Formula & Space group & Case & Method & Remark & Result & experimental value \\
\hline
TaSn$_{4}$S$_{5}$Se$_{5}$ & Cm & ultrathin sheet, 1-layer-thick film & r2SCAN+rVV10 & - & density of states N(E) averaged over approximately E$_{F}$ ± 0.2 eV 0.109 states/eV per atom & - \\
Zr$_{4}$Ag & I4/mmm & point defect Zr$_\text{Ag}^{0}$, 25 atoms per supercell & r2SCAN+SOC & - & density of states N(E) averaged over approximately E$_{F}$ ± 0.4 eV 1.156 states/eV per atom & - \\
BaPtGa$_{3}$ & - & (100) slab, approximately 11 Å thick, with In on the outermost Ga sites & DFT-PBEsol & - & calculated bandgap 0.00 eV & - \\
stannite-type Cu$_{2}$ZnGeTe$_{4}$ & - & point defect Ir$_\text{Cu}$, on 1 of 8 sublattice sites & DFT-r2SCAN & - & substitutional energy 1.66 eV & - \\
TiTa3Co8 & P-4m2 & neutral Ta vacancy (next to 12 Co and 4 Ta), 24-atom cell & PBEsol+DMFT & - & largest screened d-shell local moment in the paramagnetic phase 0.314 μ_B; max. instantaneous d moment 1.619 μ_B & - \\
wurtzite GaP & - & (11$\bar{2}$0) slab, thickness t = 7.7 Å & rVV10 & doubtful: it includes the strain energy of another functional's geometry & E$_{surf}$ 0.84 J/m^2 & GaP (zinc-blende, F-43m): surface energy 1.9 J/m² ((110) face) \\
TlMnAlF$_{6}$ & P312 & point defect O$_\text{F}$, on 1 of 18 sublattice sites & DFT (LDA) & doubtful: it includes the strain energy of another functional's geometry & substitutional energy 1.41 eV & - \\
Ag$_{3}$SnSe$_{3}$ & R$\bar{3}$ & point defect Ge$_\text{Sn}$, on 1 of 4 sublattice sites & r2SCAN+SOC & doubtful: the cells may differ in a second way, such as a distortion that only some of them made, so their differences needn't come from the stated change & density of states N(E) averaged over approximately E$_{F}$ ± 0.4 eV 0.218 states/eV per atom & - \\
TaNb$_{2}$Ru$_{5}$ & Pbam & (100) slab, thickness t = 10.8 Å & DFT-r2SCAN & - & mean nearest-neighbor separation 2.564 angstrom; slab thickness d between the centres of the outermost atoms 9.726 angstrom; smallest interatomic separation 2.412 angstrom & - \\
ZrTe & - & (110) slab, approximately 10 Å thick, with S on the outermost Te sites & HISS & - & workfunction 3.45 eV & - \\
MgHf2Ni2 & - & (100) film, about 7 Å thick (on the ordered crystal's own axes), with Sc for the outermost Hf & DFT-PBEsol & - & density of states N(E) averaged over approximately E$_{F}$ ± 0.2 eV 0.803 states/eV per atom & - \\
CsNa$_{2}$F$_{3}$ & Immm & point defect Br$_\text{F}$ (6-fold site), on 1 of 15 sublattice sites & DFT-r2SCAN & doubtful & substitutional energy 2.49 eV & - \\
BaCaIrGa & R3m & (11$\bar{2}$0) slab, thickness t = 6.5 Å & DFT-r2SCAN & - & workfunction 2.67 eV & - \\
MnNi$_{6}$Ga & P4/mmm & point defect Cu$_\text{Ni}$ (next to 4 Mn and 8 Ni), on 1 of 24 sublattice sites & DFT-r2SCAN & - & substitutional energy 0.26 eV & - \\
V$_{4}$Cr$_{4}$Mo & Cm & - & DFT-PBEsol & - & calculated bandgap 0.00 eV & - \\
PdZnIn4 & P4/mmm & (101) surface, 14.8 Å film & DFT-HSE06 & - & workfunction 4.02 eV & - \\